Computed values

## α-quartz SiO2 (P3221), Hg on Si's site, charge -2
r2SCAN results
remark: such values missed their lab check
initial-state O 1s BE shift vs. pristine bulk (one atom at 2.1 Å from the defect center, lower-valued of 2 distinct environments there): -3.37 eV
initial-state ΔE_B(O 1s) w.r.t. perfect crystal (one atom at r = 2.1 Å from defect center, higher-valued of 2 site types at this r): -3.13 eV
initial-state O 1s BE shift vs. pristine bulk (one atom at 2.2 Å from the defect center, lower-valued of 2 distinct environments there): -3.93 eV
initial-state ΔE_B(O 1s) w.r.t. perfect crystal (one atom at r = 2.2 Å from defect center, higher-valued of 2 site types at this r): -3.65 eV
O 1s binding energy shift relative to defect-free bulk in the initial-state approximation (single atom 3.3 Å from the defect centre): -1.32 eV
average initial-state O 1s core-level shift (CLS, binding-energy scale) from pristine bulk for 2 atoms in the shell 3.4 Å from the defect center, lower in value of the shell's 2 environments: -1.66 eV

## InGaZnO4 (P2/m, monoclinic), Ir on the Ga site, row-ordered Ga/Zn, charge state +2
r2SCAN results
remark: such values missed their lab check
O 1s binding energy shift relative to defect-free bulk in the initial-state approximation (single atom 1.8 Å from the defect centre): 2.64 eV
mean initial-state O 1s binding energy shift of 2 atoms at 1.9 Å from the defect centre, relative to the pristine crystal: 2.26 eV
O 1s binding energy shift relative to defect-free bulk in the initial-state approximation (single atom 2.0 Å from the defect centre): 1.27 eV
O 1s binding energy shift relative to defect-free bulk in the initial-state approximation (single atom 2.1 Å from the defect centre): 1.70 eV

## β-Ga2O3, pair made of a native O interstitial and a native O interstitial, defect charge +2, O site with CN = 3, host d(O–Ga) = 1.84–1.94 Å
r2SCAN results
remark: such values missed their lab check
initial-state O 1s BE shift vs. pristine bulk (one atom at 0.7 Å from the defect center, lower-valued of 2 distinct environments there): 5.80 eV
initial-state ΔE_B(O 1s) w.r.t. perfect crystal (one atom at r = 0.7 Å from defect center, higher-valued of 2 site types at this r): 6.03 eV
initial-state O 1s BE shift vs. pristine bulk (one atom at 1.8 Å from the defect center, lower-valued of 2 distinct environments there): 3.39 eV
initial-state ΔE_B(O 1s) w.r.t. perfect crystal (one atom at r = 1.8 Å from defect center, higher-valued of 2 site types at this r): 4.20 eV
O 1s binding energy shift relative to defect-free bulk in the initial-state approximation (single atom 2.5 Å from the defect centre): 0.49 eV
O 1s binding energy shift relative to defect-free bulk in the initial-state approximation (single atom 2.6 Å from the defect centre): 0.81 eV

## HfZrO4 (Pc), C on O's site next to interstitial H, polar orthorhombic phase, Hf and Zr in alternate (001) planes, charge +1, on the O site with 2 Zr at 2.04 to 2.16 Å and 1 Hf at 2.13 Å
r2SCAN results
remark: such values missed their lab check
O 1s binding energy shift relative to defect-free bulk in the initial-state approximation (single atom 1.8 Å from the defect centre): 1.74 eV
O 1s binding energy shift relative to defect-free bulk in the initial-state approximation (single atom 2.4 Å from the defect centre): -0.02 eV
initial-state O 1s BE shift vs. pristine bulk (one atom at 2.6 Å from the defect center, lower-valued of 2 distinct environments there): -0.04 eV
initial-state ΔE_B(O 1s) w.r.t. perfect crystal (one atom at r = 2.6 Å from defect center, higher-valued of 2 site types at this r): 0.25 eV
O 1s binding energy shift relative to defect-free bulk in the initial-state approximation (single atom 2.7 Å from the defect centre): 0.22 eV
initial-state O 1s BE shift vs. pristine bulk (one atom at 2.9 Å from the defect center, lower-valued of 2 distinct environments there): 0.15 eV